Calculated properties

Compound  Case  Functional  IAO charge on Ru [e]  IAO charge on the NCS ligand [e]  Mean IAO charge of the aqua ligands [e]  Highest IAO charge on any H atom [e]  Unpaired spin population on the Ru atom
[Ru(NCS)(H₂O)₅]²⁺(aq)  octahedral, doublet, ligand bound by 1 N; ligand, in any protonation state: thiocyanate  ωB97M-V/SMD//B3LYP-D4 with no outer waters  1.39  -0.56  0.23  0.455  0.85